B2 VRu (Pm-3m), Y substituting for V, 1 in 16 | MS-B86bl (remark: doubtful) | density of electronic states g(E) within roughly 0.4 eV on either side of the Fermi level 1.344 states/eV per atom
C3Cu2S3 (P-1, triclinic) | HSE06 | bulk modulus 52 GPa
HfNi3Zn2 (P-3m1, trigonal), In-for-Zn substitution (next to 3 Hf, 8 Ni and 3 Zn), 1 in 12 | MS-PBEl (remark: doubtful: it includes the strain energy of another functional's geometry) | ΔE_sub 0.31 eV
S2Sc3Se(100) surface (Immm, orthorhombic), 3.7 Å film | HSE12s (remark: doubtful: it includes the strain energy of another functional's geometry) | surface formation energy 0.94 J/m2
CaO4Ru (I4_1, tetragonal), neutral O monovacancy, 24-atom cell, from the pure elements | r2SCAN | ΔEf 2.45 eV
Ga4LaNiRh2(10-10) surface (R-3m, rhombohedral), 6.0 Å film | r2SCAN | surface formation energy 1.55 J/m2
WRh (P4/mmm), (110) surface, 5.8 Å film | LDA | density of electronic states g(E) within roughly 0.2 eV on either side of the Fermi level 1.125 states/eV per atom
Ge7Si4Sn (Pm, monoclinic), As-for-Si substitution (next to 3 Ge and 1 Si), 12.5% As | r2SCAN | a-axis lattice constant 7.002 Å | unit-cell parameter b 4.017 Å | c lattice constant 9.795 Å | avg. dopant–NN distance (4 neighbors) 2.492 Å | relative variation of the volume per atom 1.174 %
CoCu5Pt3 (Fmm2, orthorhombic) | PBEsol | net magnetic moment μ 0.28 μB/atom
CdPb2Se2Te(010) surface (Immm, orthorhombic), 6.1 Å film | r²SCAN+rVV10+SOC | VBM depth below vacuum 4.62 eV
CdHgSe8Zn6 (P-42m, tetragonal), Sb-for-Zn substitution (site 1 of 3), 16.7% Sb | r²SCAN+D3(BJ) | total spin moment per cell 0.960 μ_B | largest atomic spin magnetic moment 0.345 μ_B
S5Se5Sn3Zr2 (P3m1, trigonal), Br-for-Se substitution (site 5 of 5), 1 in 15 | r²SCAN+D3(BJ) (remark: doubtful: the moment doesn't fit the electron count, so bands are partly filled on this k-mesh) | total spin moment per cell 0.510 μ_B | largest atomic spin magnetic moment 0.093 μ_B
FePd2Zn, (110) film, about 8 Å thick, with Ag for the outermost Zn | HSE06 | density of electronic states g(E) within roughly 0.2 eV on either side of the Fermi level 0.260 states/eV per atom | largest atomic spin magnetic moment 3.492 μ_B
Al3CrLa2 (P6_3/mmc, hexagonal), Mn-for-Cr substitution, 1 in 6 | r2SCAN | ΔE_sub -0.39 eV
Cu7Pt3 (C2/m, monoclinic) | optPBE-vdW | density of electronic states g(E) within roughly 0.2 eV on either side of the Fermi level 0.404 states/eV per atom
BaMg5Pt2(010) surface (Immm, orthorhombic), 12.2 Å film | r²SCAN+SOC | density of electronic states g(E) within roughly 0.2 eV on either side of the Fermi level 0.524 states/eV per atom